| Formula | Space group | Case | Method | Remark | Density of states within about 0.2 eV of the Fermi energy [states/eV per atom] |
|---|---|---|---|---|---|
| Hf₂Zr₃N₄ | P3̄m1, No. 164 | (0001) plane strained biaxially by +3%, remaining dimensions unchanged | DFT-LDA | doubtful: the average over energy may be far from the value at the Fermi level itself, and can even change the other way | 0.523 |